Computed values

DFT-LDA run on beta-LiGaO2(010) surface, 9.6 Å thick layer (remark: doubtful: it includes the strain energy of another functional's geometry) finished: surface energy = 1.60 J/m^2
DFT (r2SCAN) run on MnVO3 in R3c finished: magnetization M = 1.20 μB per atom
DFT-LDA run on galena (PbS), antimony at the lead position, 1 out of 16 (remark: doubtful: it includes the strain energy of another functional's geometry) finished: substitution energy = 0.80 eV
DFT-LDA run on BaSrTi2O6 in Fm-3m (remark: doubtful) finished: mh* (harmonic average over directions) = 1.097 m_e
DFT (PBEsol) run on ScInO3 in R3c, neutral copper interstitial defect, 40 atoms per supercell, pure elements as reference finished: energy of formation = 3.76 eV
SevenNet-l3i5 (machine-learned potential) run on CoNi3Si8 in Pm-3m, neutral silicon-on-nickel antisite defect, 24 atoms per supercell, pure elements as reference finished: energy of formation = 2.65 eV
DFT (PBEsol) run on HfFe2 in Fd-3m, tantalum at the hafnium position, 1 out of 8 finished: density of states N(E) averaged over approximately EF ± 0.4 eV = 0.923 states/eV per atom, spin polarisation of the electronic states near the Fermi level = -11.70 %, total spin magnetic moment of the cell = 24.52 Bohr magnetons, maximum atom-resolved spin moment = 1.755 Bohr magnetons
PW91 run on HfZr2TiSi4 in Pm finished: density of states N(E) averaged over approximately EF ± 0.4 eV = 0.351 states/eV per atom
PET-OMat-S (machine-learned potential) run on CoZn in P63/mmc, (10-10) surface, 4.5 Å film finished: surface energy = 1.12 J/m^2
BLYP run on Hf3CN2 in P-3m1 finished: density of states N(E) averaged over approximately EF ± 0.4 eV = 0.257 states/eV per atom
PET-OMat-S (machine-learned potential) run on NbWMo2Se8 in P-6m2, arsenic at the selenium position (site 4 of 4), 1 out of 24 (remark: doubtful: it includes the strain energy of another functional's geometry) finished: substitution energy = 1.18 eV
SCAN run on rock-salt MgS in Fm-3m, (001) surface, 15.5 Å film finished: conduction band minimum below the vacuum level = 2.31 eV